Computed values

crystal; space group; system; functional; result
CaF2-type NiSi2; -; -; DFT-LDA; "density of states within about 0.2 eV of the Fermi level 0.289 states/eV per atom; mean Fermi velocity 6.727 10⁵ m/s; shear modulus (Hill average) 54.98 GPa; Young's modulus (Hill average) 148.4 GPa; elastic constant C11 207.5 GPa; elastic constant C12 143.2 GPa"
Au3PO4; I-42m; -; r2SCAN meta-GGA; density of states within about 0.2 eV of the Fermi level 0.277 states/eV per atom
Sc5RhPd4; P4/mmm; -; DFT (PBEsol); density of states within about 0.2 eV of the Fermi level 0.627 states/eV per atom
MoRuCo; P63/mmc; +2.25% axial strain along [1-100] at fixed cross-section; DFT-LDA; density of states within about 0.2 eV of the Fermi level 0.709 states/eV per atom
Ru8Cu; I4/mmm; -; AM05; density of states within about 0.2 eV of the Fermi level 0.900 states/eV per atom
Ti5Ta4Co; P4/mmm; -; DFT (PBEsol); density of states within about 0.2 eV of the Fermi level 1.511 states/eV per atom
CoS; I4/m; -; r2SCAN meta-GGA; density of states within about 0.2 eV of the Fermi level 0.684 states/eV per atom
VIrRhCo; Pmmm; at p = 2 GPa; r2SCAN meta-GGA; "density of states within about 0.2 eV of the Fermi level 0.525 states/eV per atom; mean Fermi velocity 4.484 10⁵ m/s"
Zr3SSe2Te3; P3m1; cell parameters taken from Pt3SSe2Te3; DFT-LDA; density of states within about 0.2 eV of the Fermi level 0.268 states/eV per atom
Cu7Al; Fm-3m; -; r2SCAN meta-GGA; density of states within about 0.2 eV of the Fermi level 0.237 states/eV per atom
Zr2IrRu3; R-3m; cell parameters taken from Zr2IrCo3; DFT (PBEsol); density of states within about 0.2 eV of the Fermi level 0.946 states/eV per atom
BaEuAg2Cu2Ge4; C222; -1% [001] uniaxial strain; DFT (PBEsol); "density of states within about 0.2 eV of the Fermi level 0.747 states/eV per atom; spin polarisation near the Fermi level 55.40 %; largest spin moment on one atom 6.741 μB; energy relative to the unstrained cell 0.457 meV/atom; uniaxial stress, positive in tension -0.774 GPa"